{"compound": "Fe-Pd-Pt compound Fe2PdPt", "space_group": "P4/mmm", "method": "DFT (r2SCAN)", "remark": "metallic, and in good metals electrons carry most of the heat", "bulk over shear modulus": 2.45, "longitudinal sound speed [km/s]": 4.97, "transverse sound speed [km/s]": 2.55, "mean sound speed [km/s]": 2.86, "Debye temperature [K]": 355, "minimum lattice thermal conductivity [W/(m K)]": 0.97}
{"compound": "Ac4Ir2Se (actinium iridium selenide)", "space_group": "R-3m", "method": "r²SCAN+rVV10", "field gradient Vzz (Se) [×10²¹ V/m²]": 0.68, "field gradient's asymmetry (Se)": 0.00}